First-principles data

crystal & space group & system & functional & remark & result \\
\hline
clean (001) surface of C54-TiSi$_2$ & - & reaction Ru(cymene)(chd) → Ru(chd)* + cymene* (Ru(cymene)(chd) = (1,3-cyclohexadiene)(p-cymene)ruthenium), A = 1.57 nm² per cell & rev-vdW-DF2//r2SCAN+rVV10 & not checked against measurements; other bonds change too; the slab has a lower form & reaction energy (from the separated reactants to the adsorbed products, with the surface annealed) -3.27 eV \\
gas-phase dissociative ionization e⁻ + Hf(NHMe)(OMe)3 → Hf(NHMe)(OMe)2 + OCH3⁺ (rearranged) + 2 e⁻ & - & - & r2SCAN-D4//ωB97X-D3(BJ) & not checked against measurements & thermochemical threshold energy at 0 K 12.29 eV \\
gaseous TeO(OH)2 & - & name: dihydroxooxotellurium & binary-encounter-Bethe (BEB) theory on Hartree-Fock orbitals with an ωB97M-V threshold & not checked against measurements & total electron-impact ionization cross section at 12 eV 0.148 Å²; total electron-impact ionization cross section at 15 eV 0.714 Å²; total electron-impact ionization cross section at 20 eV 2.28 Å²; total electron-impact ionization cross section at 30 eV 4.98 Å²; total electron-impact ionization cross section at 50 eV 7.53 Å²; total electron-impact ionization cross section at 70 eV 8.37 Å² \\
the reaction 1/2 [RhCl(PF3)2]2(g) → Rh(s) + 2 PF3(g) + 1/2 Cl2(g) & - & - & CCSD(T) with measured sublimation enthalpies & - & reaction enthalpy at 298 K 1.91 eV \\
Pt (platinum) & Fm$\bar{3}$m & freestanding 1.36-nm-thick (111)-oriented thin film, [1$\bar{2}$1] transport, 6 ML slab, 300 K & r2SCAN on rescaled PBEsol geometries & not checked against measurements & ballistic conductance per width (Fermi level shifted by -0.2 eV) 32.5 G₀/nm; ballistic conductance per width (Fermi level shifted by -0.1 eV) 32.0 G₀/nm; ballistic conductance per width (Fermi level shifted by +0.1 eV) 25.9 G₀/nm; ballistic conductance per width (Fermi level shifted by +0.2 eV) 22.5 G₀/nm \\
reaction of [Co(H$_2$O)$_6$]²⁺ with C$_4$H$_{13}$N$_3$ in water to give [Co(C$_4$H$_{13}$N$_3$)(H$_2$O)$_3$]²⁺ and 3 H$_2$O & - & ligand, in any protonation state: diethylenetriamine & ωB97M-V/C-PCM//B3LYP-D4 with no outer waters & the same calculation in ωB97M-V/SMD missed its lab check & log10 of the binding constant at 25 °C 21.0 \\
*SiHN(C(CH$_3$)(NCH$_3$))(CH$_3$) dissociation to *SiN(C(CH$_3$)(NCH$_3$))(CH$_3$) + *H on the Si termination of RhSi(011) (MnP-type cell with b < a < c) & - & - & optB88-vdW//rev-vdW-DF2 & not checked against measurements & reaction energy (each species adsorbed separately) -0.02 eV \\
In$_2$O$_3$ (amorphous) & - & O atom (bonded to 4 In; 2.83 Å from the defect) at an O vacancy holding one H (charge +1; as H on metal; the missing O was bonded to 3 In; nearest metals In at 2.1 Å, In at 2.3 Å, In at 3.1 Å, In at 3.7 Å and In at 3.9 Å) & LAK on r2SCAN geometries & such values missed their lab check; a learned potential made the glass; includes a lasting rearrangement of the glass & quadrupole coupling C_Q of ¹⁷O -2.00 MHz \\
pair of neutral O and Xe atoms in vacuum & - & lowest-lying state found, unrestricted orbitals & scalar-relativistic r2SCAN & - & net number of unpaired spins (1.1 Å apart) 0.00; net number of unpaired spins (1.2 Å apart) 0.00; net number of unpaired spins (1.3 Å apart) 0.00; net number of unpaired spins (1.4 Å apart) 0.00; net number of unpaired spins (1.5 Å apart) 0.00; net number of unpaired spins (1.6 Å apart) 0.00 \\
Ru (elemental ruthenium) & P6$_3$/mmc & Mo_Ru at a basal <a>-type edge dislocation, b = 1/3⟨11-20⟩, line direction ⟨1-100⟩, slip plane (0001), one defect per 9.3 Å of dislocation line & PBEsol & the same calculation in r2SCAN missed its lab check in other metals & binding energy to the dislocation (positive if they attract) 0.40 eV \\
amorphous InGaZnO4 with 6.9 OH per nm² & - & surface Zn atom (bonded to 3 O, and to N of the adsorbate; 1.0 Å below the adsorbate-free surface's top heavy atom) beside intact adsorbed SiMe2(NMe2)2, coverage 0.86 per nm² & r2SCAN on r2SCAN+rVV10 geometries & one small patch, and a learned potential made the glass; the surface is metastable, as it has a lower form; a bond of the surface opens & Bader charge of Zn (ground state) 1.27 e; Bader charge of Zn (with the core hole, counting its charge) 1.86 e \\
dissociative electron attachment to gas-phase TeS producing Te⁻ and S & - & - & CCSD(T)//ωB97X-D3(BJ) & not checked against measurements & thermochemical threshold energy at 0 K 1.26 eV \\
CoSi$_2$ (cobalt disilicide) & Fm$\bar{3}$m & freestanding 3.07-nm-thick (111)-oriented thin film, atomic layers: 30, termination: Si on Co (both surfaces), as-cut outer layer spacing: 0.77 Å, adsorbate: O (ordered, top surface), coverage: 8.2 atoms/nm² & r2SCAN & not checked against measurements & adsorption energy per O atom (against ½ O2, negative if bound, without zero-point energy) -2.56 eV \\
Zr(NMe2)4 adsorbed on β-Si3N4(0001) with 6.0 F and 6.0 NH per nm² & - & coverage 0.67 per nm², reacted: split into ZrC6H18N3F (with F from the surface, unbound) and C2H6N (on Si), 1 Zr-N bond opened & r2SCAN+rVV10 & not checked against measurements; other products may be lower & reactive adsorption energy from the gas (negative if exothermic) -1.41 eV \\
N(CH$_3$)$_3$* ⟶ CH$_3$N(CH$_2$)CH$_3$* + H* at the Al-terminated (110) facet of γ-phase TiAl & - & - & rev-vdW-DF2 & - & C-H distance in the transition state (breaking bond) 1.55 Å; magnitude of the transition state's imaginary frequency (rigid slab) 1203 cm-1; net Bader charge on the adsorbate in the transition state -0.76 e; zero-point correction to the forward barrier -0.20 eV \\
single Cd atom on free-standing graphene with an O-doped divacancy (4 rim C atoms replaced by O) & - & - & r2SCAN+rVV10 & this method missed its lab check & binding energy (at its deepest site, against the free atom, positive if bound) 0.19 eV; energy relative to the free atom (at the transition state for passing through) 2.55 eV; energy relative to bulk Cd (at its deepest site) 1.13 eV; energy relative to bulk Cd (at the transition state for passing through) 3.87 eV; energy relative to an adatom on the pristine sheet (at its deepest site) -0.02 eV; energy relative to an adatom on the pristine sheet (at the transition state for passing through) 2.72 eV \\